First-principles data

formula & space group & theory & remark & mixing enthalpy with respect to P4/mmm Pt$_5$PbP and P4/mmm Pt$_5$GeP [meV atom⁻¹] \\
\hline
Pt$_{10}$PbGeP$_2$ & I4/mmm & BLYP & doubtful: it includes the strain energy of another functional's geometry & 11.71 \\